Simulation summary

## the gas-phase protolysis MoHCp(CO)3 + CH3OH → Mo(CH3O)Cp(CO)3 + H2
ωB97X-D3(BJ) results
length of the reacting Mo–H bond in the first reactant: 1.70 Å
Mo-H Mayer BO (reacting bond, reactant 1): 0.72
Mo partial charge in the first reactant (Hirshfeld scheme): 0.30 e
reacting H-O bond distance in reactant 2: 0.96 Å
H-O Mayer BO (reacting bond, reactant 2): 0.98

## gas-phase protolysis MoHCp(CO)3 + HI → MoCpI(CO)3 + H2
ωB97X-D3(BJ) results
length of the reacting Mo–H bond in the first reactant: 1.70 Å
Mo-H Mayer BO (reacting bond, reactant 1): 0.72
Mo partial charge in the first reactant (Hirshfeld scheme): 0.30 e
reacting H-I bond distance in reactant 2: 1.61 Å
H-I Mayer BO (reacting bond, reactant 2): 0.99